compound; space group; case; theory; remark; result
PtNiPb2O6; R3; Fe substituting for Pb (site 2 of 2), 1 in 6; DFT-HSE06; not the ground state; "DOS near E_F (about ±0.4 eV) 0.044 states/eV per atom; degree of spin polarisation around E_F -21.05 %; total magnetic moment per cell 10 μ_B; largest atomic spin magnetic moment 4.152 μ_B"
Zn4Se5O3; P-43m; -; DFT (LDA); -; mean atomic volume 16 Å^3/atom
SrPbScBiO6; R3; -; MVS; -; reciprocal of the direction-averaged inverse hole effective mass 1.429 mₑ
VRu3Te6; R-3; -; DFT-PBEsol; -; bulk modulus K 94 GPa
Fe2Pd8Ag; C2/m; (100) surface, 6.6 Å film; DFT-PBEsol; -; work function 4.6 eV
IrBiS; P213; -; DFT-PBEsol; -; E_f -0.3 eV/atom
IrCo; Pnma; -; HISS; -; net magnetization 1.6 μ_B/atom
Fe5Ir(101) surface; P4/mmm; slab thickness = 10.7 Å; HISS; -; "DOS near E_F (about ±0.2 eV) 0.259 states/eV per atom; degree of spin polarisation around E_F -20.39 %; largest atomic spin magnetic moment 3.399 μ_B"
strontium peroxide (SrO2); Immm; (001) surface, slab thickness = 9.7 Å; HISS; -; electron affinity 0.6 eV
Ca3NTe; Pm-3m; N_i^0, supercell size: 40 atoms, reference: pure elements; AM05; doubtful: it includes the strain energy of another functional's geometry; E_form -1.2 eV
H2MnP2O7; C2/c; Ge_P, 1/8 substitution; DFT-PBEsol; -; "total magnetic moment per cell 19 μ_B; largest atomic spin magnetic moment 4.144 μ_B"
BiGaO3; Cm; Ga_Bi^0, supercell size: 30 atoms, reference: pure elements; rMS-RPBEl; doubtful: it includes the strain energy of another functional's geometry; E_form -0.2 eV
LaCoGeN; P4/nmm; -; OFR2; -; DOS near E_F (about ±0.4 eV) 0.470 states/eV per atom
Na4CdAs2(11-20) surface; R-3m; slab thickness = 12.8 Å; HISS; -; electron affinity 3.0 eV
copper germanium telluride (Cu2GeTe3); Cm; Ir_Ge, 1/5 substitution; TASK; -; DOS near E_F (about ±0.4 eV) 0.237 states/eV per atom
Mg4Au3Cu; R-3m; (11-20) surface, 4.6 Å film; DFT-r2SCAN; -; work function 3.7 eV